[HISS] V_O in low-density a-InGaZnO4 (4.75 g/cm³), 168-atom model no. 2, E_F = E_CBM, chemical potential from ½O2 (remark: a learned potential made the glass; not checked against measurements): sum of the lowest formation energy and the long-range migration barrier, charge +2 = 5.75 eV
[DFT-HSE06] vacant O site in amorphous In–Ga–Zn oxide (In:Ga:Zn = 1:1:2), mean over samples, E_F = E_c, versus ½O2 (remark: a learned potential made the glass; not checked against measurements): sum of the lowest formation energy and the long-range migration barrier, charge +2 = 3.73 eV
[DFT-r2SCAN] an O vacancy in amorphous In-Ga oxide (In:Ga = 1:1), 180-atom sample no. 6, Fermi level at the conduction band minimum, against ½O2 (remark: a learned potential made the glass; not checked against measurements): sum of the lowest formation energy and the long-range migration barrier, charge +2 = 3.25 eV
[HISS] interstitial H in amorphous In-Ga oxide (In:Ga = 1:5), 180-atom sample no. 3, Fermi level at the conduction band minimum, against ½H2 (remark: a learned potential made the glass; the activation energy is too high, to judge by measurements; the highest saddle's energy is only estimated): sum of the lowest formation energy and the long-range migration barrier, charge +1 = 1.11 eV
[HSE06 (relaxed in HSE06)] hydrogen interstitial (H_i) in a-In-Ga-Zn-O with In:Ga:Zn = 1:3:2, 168-atom model no. 1, E_F = E_CBM, chemical potential from ½H2 (remark: a learned potential made the glass; the activation energy is too high, to judge by measurements): sum of the lowest formation energy and the long-range migration barrier, charge +1 = 0.67 eV
[DFT-r2SCAN] vacant O site in amorphous In–Ga–Zn oxide (In:Ga:Zn = 1:1:4), 156-atom model no. 6, E_F = E_CBM, chemical potential from ½O2 (remark: a learned potential made the glass; not checked against measurements; corrected for the glass's own relaxation): sum of the lowest formation energy and the long-range migration barrier, charge +2 = 3.56 eV
[DFT-r2SCAN] H interstitial in amorphous Ga-Zn-O (Ga:Zn = 1:1), 162-atom model no. 6, E_F = E_CBM, chemical potential from ½H2 (remark: a learned potential made the glass; the activation energy is too high, to judge by measurements): sum of the lowest formation energy and the long-range migration barrier, charge +1 = 0.63 eV
[HISS] hydrogen interstitial (H_i) in a-In-Ga-Zn-O with In:Ga:Zn = 3:1:2, 168-atom model no. 6, E_F = E_CBM, chemical potential from ½H2 (remark: a learned potential made the glass; the activation energy is too high, to judge by measurements; the highest saddle's energy is only estimated; corrected for the glass's own relaxation): sum of the lowest formation energy and the long-range migration barrier, charge +1 = 0.39 eV
[DFT-r2SCAN] hydrogen interstitial (H_i) in a-In-Ga-Zn-O with In:Ga:Zn = 2:2:1, 168-atom model no. 2, E_F = E_CBM, chemical potential from ½H2 (remark: a learned potential made the glass; the activation energy is too high, to judge by measurements): sum of the lowest formation energy and the long-range migration barrier, charge +1 = 0.01 eV
[HSE06 (relaxed in HSE06)] vacant O site in amorphous In–Ga–Zn oxide (In:Ga:Zn = 4:2:3), mean over samples, E_F = E_c, versus ½O2 (remark: a learned potential made the glass; not checked against measurements): sum of the lowest formation energy and the long-range migration barrier, charge +2 = 3.36 eV
[HISS] hydrogen interstitial (H_i) in a-In-Ga-Zn-O with In:Ga:Zn = 5:1:3, 168-atom model no. 6, E_F = E_CBM, chemical potential from ½H2 (remark: a learned potential made the glass; the activation energy is too high, to judge by measurements): sum of the lowest formation energy and the long-range migration barrier, charge +1 = 0.38 eV
[HISS] vacant O site in amorphous In–Ga–Zn oxide (In:Ga:Zn = 10:1:1), 177-atom model no. 5, E_F = E_CBM, chemical potential from ½O2 (remark: a learned potential made the glass; not checked against measurements): sum of the lowest formation energy and the long-range migration barrier, charge +2 = 3.36 eV